Simulation summary

With LDA, we obtain for a neutral O-site vacancy (V_{O}) (next to 2 Al and 1 Nb) in AlNbO4 [No. 13] (relative to the pure elements, supercell of 48 atoms) (remark: doubtful: it includes the strain energy of another functional's geometry) a formation enthalpy of 6.1 eV. Calculations on neutral antisite Sb on the Ni sublattice (Sb_{Ni}) (site 2 of 3) in Ca2Ni4InSb3 [No. 115] (relative to the pure elements, supercell of 30 atoms) with MACE-MPA-0 (machine-learned potential) yield a formation enthalpy of 1.7 eV. With r²SCAN, we obtain for a neutral Co-site vacancy (V_{Co}) (site 3 of 4) in Ta3WCo8 [No. 156] (relative to the pure elements, supercell of 36 atoms) (remark: doubtful) a formation enthalpy of -0.5 eV. Calculations on neutral antisite Ru on the Al sublattice (Ru_{Al}) (8-fold site) in Ru3CoNi2Al6 [No. 139] (relative to the pure elements, supercell of 24 atoms) with r²SCAN yield a formation enthalpy of 2.8 eV. Calculations on neutral antisite As on the Ga sublattice (As_{Ga}) (site 3 of 4) in In2Ga4PAs5 [No. 156] (relative to the pure elements, supercell of 36 atoms) with SevenNet-0 (machine-learned potential) yield a formation enthalpy of 1.2 eV. Calculations on the neutral Ar interstitial (Ar_{i}) in Nb6Mn3O11 [No. 164] (relative to the pure elements, supercell of 40 atoms) with r2SCAN-L (remark: not the ground state; doubtful: it includes the strain energy of another functional's geometry) yield a formation enthalpy of 5.4 eV. With r2SCAN+rVV10, we obtain for a neutral O vacancy (3-fold site) in MnPt3O6 [Cmmm] (30-atom cell, from the pure elements) (remark: not the ground state; doubtful: it includes the strain energy of another functional's geometry) a formation enthalpy of 2.7 eV. With r²SCAN, we obtain for neutral interstitial S (S_{i}) in RbHS [No. 160] (relative to the pure elements, supercell of 36 atoms) (remark: doubtful: it includes the strain energy of another functional's geometry) a formation enthalpy of 0.8 eV. With r²SCAN, we obtain for neutral antisite S on the Te sublattice (S_{Te}) in ordered Hf0.6Zr0.4S1.6Te0.4 [No. 164] (relative to the pure elements, supercell of 45 atoms) (remark: doubtful: it includes the strain energy of another functional's geometry) a formation enthalpy of -1.3 eV. With TM, we obtain for neutral antisite Rh on the La sublattice (Rh_{La}) in LaRhCuZn [No. 160] (relative to the pure elements, supercell of 32 atoms) (remark: doubtful: it includes the strain energy of another functional's geometry) a formation enthalpy of 3.7 eV. Calculations on a neutral Sc vacancy (14-fold site) in Sc4O [Pm-3m] (35-atom cell, O-rich) with HSE06 (remark: doubtful: it includes the strain energy of another functional's geometry) yield a formation enthalpy of -0.4 eV. Calculations on neutral interstitial Te (Te_{i}) in ordered ZnS0.125Se0.125Te0.75 [No. 25] (relative to the pure elements, supercell of 32 atoms) with MACE-MPA-0+D3(BJ) (machine-learned potential) yield a formation enthalpy of 2.0 eV.